Calculated properties

According to r2SCAN+rVV10//rev-vdW-DF2, the reaction Mo(C6H6)2* + O* → Mo(C6H6)* + cyclo[CH(O)CHCHCHCHCH]* on Mo(111) (remark: this method puts whole depositions too far uphill) has a ΔEr (each adsorbed species calculated separately) of -3.33 eV.

According to PBEsol on r2SCAN geometries, interstitial Bi in amorphous La2O3 (in charge state -1, EF = (E_VBM + E_CBM)/2, averaged over the most favourable site per cell) (remark: not checked against measurements; a learned potential made the glass; the glass settled further in some cells; this method may prefer other sites) has an E_sol vs. bulk Bi of 0.46 eV and a solution energy relative to an isolated Bi atom of -2.44 eV.